formula & symmetry & functional & result \\
\hline
NbO$_4$Y & P2/c & GGA-PBEsol & lowest Γ-point phonon frequency excluding acoustic modes (imaginary reported as negative) 143.2 1/cm; average high-frequency dielectric constant 4.987; directionally averaged long-wavelength refractive index 2.233 \\
BeCd$_4$Se$_2$Te$_3$ & Cm & PET-OMAD-S (machine-learned potential) & lowest Γ-point phonon frequency excluding acoustic modes (imaginary reported as negative) 28.79 1/cm \\
Ge$_2$NiTi & Pmn2$_1$ & MACE-MPA-0 (machine-learned potential) & lowest Γ-point phonon frequency excluding acoustic modes (imaginary reported as negative) 49.92 1/cm \\
FeNi$_2$Pd & I4/mmm & MACE-MPA-0 (machine-learned potential) & lowest Γ-point phonon frequency excluding acoustic modes (imaginary reported as negative) 160.1 1/cm \\
GeN$_2$Zn & R3m & GGA-PBEsol & lowest Γ-point phonon frequency excluding acoustic modes (imaginary reported as negative) 119.5 1/cm \\
GaIn$_2$O$_6$Sc & P$\bar{6}$m2 & GGA-PBE & lowest Γ-point phonon frequency excluding acoustic modes (imaginary reported as negative) 75.45 1/cm; average high-frequency dielectric constant 4.676; directionally averaged long-wavelength refractive index 2.163 \\
CdMg$_2$O$_4$Zn & P3m1 & MACE-MPA-0 (machine-learned potential) & lowest Γ-point phonon frequency excluding acoustic modes (imaginary reported as negative) 53.52 1/cm \\
PdSi$_2$Ti & P2$_1$/m & GGA-PBE & lowest Γ-point phonon frequency excluding acoustic modes (imaginary reported as negative) 88.31 1/cm \\